At the PBEsol level, La3Ni2B2N3 in I4/mmm, no. 139 (relaxed using the r2SCAN functional) shows a ballistic conductance per area (across the (001) plane) of 0.312 ×10¹⁵ S/m², a ballistic conductance per area (across the (100) plane) of 0.611 ×10¹⁵ S/m², a ballistic conductance per area (across the (110) plane) of 0.596 ×10¹⁵ S/m², a ballistic conductance per area (across the (101) plane) of 0.602 ×10¹⁵ S/m² and a ballistic conductance per area (across the (111) plane) of 0.592 ×10¹⁵ S/m².

According to LAK, CaNiGa2 in Cmcm (r2SCAN structure, axes a < c < b) has a ballistic conductance per area (across the (111) plane) of 0.615 ×10¹⁵ S/m².

According to RPBE, L12 trinickel silicide (remark: not checked against measurements) has a ballistic conductance per area (across the (001) plane) of 0.249 ×10¹⁵ S/m², a ballistic conductance per area (across the (110) plane) of 0.278 ×10¹⁵ S/m², a ballistic conductance per area (across the (111) plane) of 0.281 ×10¹⁵ S/m² and a ballistic conductance per area (mean over all planes) of 0.273 ×10¹⁵ S/m².

According to HSE06, PbTaS2 in P63/mmc, no. 194 (relaxed using the r2SCAN functional) has a ballistic conductance per area (across the (0001) plane) of 0.153 ×10¹⁵ S/m², a ballistic conductance per area (across the (10-10) plane) of 0.404 ×10¹⁵ S/m², a ballistic conductance per area (across the (11-20) plane) of 0.386 ×10¹⁵ S/m² and a ballistic conductance per area (across the (10-11) plane) of 0.408 ×10¹⁵ S/m².

According to r2SCAN+SOC, ZrBi2 in Pnnm, no. 58 (r2SCAN-relaxed structure, c < a < b) (remark: without dispersion, so weakly bound layers or chains may lie too far apart) has a ballistic conductance per area (across the (001) plane) of 0.0845 ×10¹⁵ S/m², a ballistic conductance per area (across the (100) plane) of 0.0523 ×10¹⁵ S/m², a ballistic conductance per area (across the (010) plane) of 0.0887 ×10¹⁵ S/m², a ballistic conductance per area (across the (110) plane) of 0.0662 ×10¹⁵ S/m², a ballistic conductance per area (across the (101) plane) of 0.0823 ×10¹⁵ S/m² and a ballistic conductance per area (across the (011) plane) of 0.0865 ×10¹⁵ S/m².

At the LAK level, Sc5Ge3 in P63/mcm, no. 193 (relaxed using the r2SCAN functional) shows a ballistic conductance per area (across the (0001) plane) of 0.231 ×10¹⁵ S/m², a ballistic conductance per area (across the (10-10) plane) of 0.200 ×10¹⁵ S/m², a ballistic conductance per area (across the (11-20) plane) of 0.198 ×10¹⁵ S/m² and a ballistic conductance per area (across the (10-11) plane) of 0.228 ×10¹⁵ S/m².

At the r2SCAN level, Zr6CoAs2 in P-62m, no. 189 (relaxed using the r2SCAN functional) shows a ballistic conductance per area (across the (0001) plane) of 0.772 ×10¹⁵ S/m², a ballistic conductance per area (across the (10-10) plane) of 0.281 ×10¹⁵ S/m², a ballistic conductance per area (across the (11-20) plane) of 0.284 ×10¹⁵ S/m² and a ballistic conductance per area (across the (10-11) plane) of 0.690 ×10¹⁵ S/m².

According to r2SCAN, cubic Laves phase LaIr2 (relaxed using the r2SCAN functional) has a ballistic conductance per area (across the (001) plane) of 0.255 ×10¹⁵ S/m², a ballistic conductance per area (across the (110) plane) of 0.234 ×10¹⁵ S/m² and a ballistic conductance per area (across the (111) plane) of 0.234 ×10¹⁵ S/m².

At the r2SCAN level, NbOsTe4 in Pmn21, no. 31 (r2SCAN-optimized geometry with lattice parameters a < b < c) (remark: without dispersion, so weakly bound layers or chains may lie too far apart) shows a ballistic conductance per area (across the (111) plane) of 0.190 ×10¹⁵ S/m².

According to r2SCAN (VASP), osbornite (titanium nitride) (remark: not checked against measurements) has a ballistic conductance per area (across the (001) plane) of 1.12 ×10¹⁵ S/m², a ballistic conductance per area (across the (110) plane) of 1.26 ×10¹⁵ S/m², a ballistic conductance per area (across the (111) plane) of 1.32 ×10¹⁵ S/m² and a ballistic conductance per area (mean over all planes) of 1.25 ×10¹⁵ S/m².

According to r2SCAN, LaCo2B2 in I4/mmm, no. 139 (relaxed using the r2SCAN functional) has a ballistic conductance per area (across the (001) plane) of 0.574 ×10¹⁵ S/m², a ballistic conductance per area (across the (100) plane) of 0.465 ×10¹⁵ S/m², a ballistic conductance per area (across the (110) plane) of 0.483 ×10¹⁵ S/m², a ballistic conductance per area (across the (101) plane) of 0.478 ×10¹⁵ S/m² and a ballistic conductance per area (across the (111) plane) of 0.493 ×10¹⁵ S/m².

At the PBEsol level, Pu2C3-type yttrium sesquicarbide (relaxed using the r2SCAN functional) shows a ballistic conductance per area (across the (001) plane) of 0.147 ×10¹⁵ S/m², a ballistic conductance per area (across the (110) plane) of 0.150 ×10¹⁵ S/m² and a ballistic conductance per area (across the (111) plane) of 0.152 ×10¹⁵ S/m².

According to LAK, ZrCu4Ag in F-43m, no. 216 (relaxed using the r2SCAN functional) has a ballistic conductance per area (across the (001) plane) of 0.604 ×10¹⁵ S/m², a ballistic conductance per area (across the (110) plane) of 0.645 ×10¹⁵ S/m² and a ballistic conductance per area (across the (111) plane) of 0.630 ×10¹⁵ S/m².

According to PBEsol, fcc Ir in Fm-3m (r2SCAN structure) has a ballistic conductance per area (across the (001) plane) of 2.04 ×10¹⁵ S/m², a ballistic conductance per area (across the (110) plane) of 2.03 ×10¹⁵ S/m² and a ballistic conductance per area (across the (111) plane) of 1.91 ×10¹⁵ S/m².

According to LAK, Pt2Si3 in P63/mmc (r2SCAN structure) has a ballistic conductance per area (across the (0001) plane) of 0.477 ×10¹⁵ S/m², a ballistic conductance per area (across the (10-10) plane) of 0.611 ×10¹⁵ S/m², a ballistic conductance per area (across the (11-20) plane) of 0.608 ×10¹⁵ S/m² and a ballistic conductance per area (across the (10-11) plane) of 0.600 ×10¹⁵ S/m².

At the LAK level, YNiSi3 in Cmmm, no. 65 (after r2SCAN structural relaxation, unit cell with a < c < b) shows a ballistic conductance per area (across the (001) plane) of 0.437 ×10¹⁵ S/m², a ballistic conductance per area (across the (100) plane) of 0.465 ×10¹⁵ S/m², a ballistic conductance per area (across the (010) plane) of 0.212 ×10¹⁵ S/m², a ballistic conductance per area (across the (110) plane) of 0.458 ×10¹⁵ S/m², a ballistic conductance per area (across the (101) plane) of 0.421 ×10¹⁵ S/m² and a ballistic conductance per area (across the (011) plane) of 0.430 ×10¹⁵ S/m².

At the r2SCAN level, CrB-type calcium monosilicide (remark: not checked against measurements) shows a ballistic conductance per area (across the (001) plane) of 0.302 ×10¹⁵ S/m², a ballistic conductance per area (across the (100) plane) of 0.229 ×10¹⁵ S/m², a ballistic conductance per area (across the (010) plane) of 0.160 ×10¹⁵ S/m², a ballistic conductance per area (across the (110) plane) of 0.228 ×10¹⁵ S/m², a ballistic conductance per area (across the (101) plane) of 0.279 ×10¹⁵ S/m² and a ballistic conductance per area (across the (011) plane) of 0.289 ×10¹⁵ S/m².

According to HSE06, SrAg in Pnma, no. 62 (structure optimized with r2SCAN, axes chosen so that a > c > b) has a ballistic conductance per area (across the (111) plane) of 0.361 ×10¹⁵ S/m².

According to HSE06, cubic Laves phase SrPd2 in Fd-3m (r2SCAN structure) has a ballistic conductance per area (across the (001) plane) of 0.248 ×10¹⁵ S/m², a ballistic conductance per area (across the (110) plane) of 0.246 ×10¹⁵ S/m² and a ballistic conductance per area (across the (111) plane) of 0.256 ×10¹⁵ S/m².

According to HSE06, Pt5Ga3 in Cmmm, no. 65 (r2SCAN-relaxed structure, c < a < b) (remark: the lattice has imaginary phonons at 295 K in one or more functionals) has a ballistic conductance per area (across the (111) plane) of 0.524 ×10¹⁵ S/m².

According to r2SCAN, Mg5Tl2 in Ibam, no. 72 (r2SCAN-relaxed structure, c < a < b) has a ballistic conductance per area (across the (001) plane) of 0.449 ×10¹⁵ S/m², a ballistic conductance per area (across the (100) plane) of 0.423 ×10¹⁵ S/m², a ballistic conductance per area (across the (010) plane) of 0.465 ×10¹⁵ S/m², a ballistic conductance per area (across the (110) plane) of 0.450 ×10¹⁵ S/m², a ballistic conductance per area (across the (101) plane) of 0.456 ×10¹⁵ S/m² and a ballistic conductance per area (across the (011) plane) of 0.451 ×10¹⁵ S/m².

At the r2SCAN level, CaNi2Ge2 in I4/mmm, no. 139 (remark: not checked against measurements) shows a ballistic conductance per area (across the (001) plane) of 0.632 ×10¹⁵ S/m², a ballistic conductance per area (across the (100) plane) of 0.799 ×10¹⁵ S/m², a ballistic conductance per area (across the (110) plane) of 0.775 ×10¹⁵ S/m², a ballistic conductance per area (across the (101) plane) of 0.801 ×10¹⁵ S/m², a ballistic conductance per area (across the (111) plane) of 0.785 ×10¹⁵ S/m² and a ballistic conductance per area (mean over all planes) of 0.766 ×10¹⁵ S/m².

According to PBEsol, HfMo2 in Fd-3m, no. 227 (remark: not checked against measurements) has a ballistic conductance per area (across the (001) plane) of 0.646 ×10¹⁵ S/m², a ballistic conductance per area (across the (110) plane) of 0.653 ×10¹⁵ S/m², a ballistic conductance per area (across the (111) plane) of 0.635 ×10¹⁵ S/m² and a ballistic conductance per area (mean over all planes) of 0.650 ×10¹⁵ S/m².

According to LAK, Ti2InN in P63/mmc, no. 194 (relaxed using the r2SCAN functional) has a ballistic conductance per area (across the (0001) plane) of 0.482 ×10¹⁵ S/m², a ballistic conductance per area (across the (10-10) plane) of 0.448 ×10¹⁵ S/m², a ballistic conductance per area (across the (11-20) plane) of 0.450 ×10¹⁵ S/m² and a ballistic conductance per area (across the (10-11) plane) of 0.457 ×10¹⁵ S/m².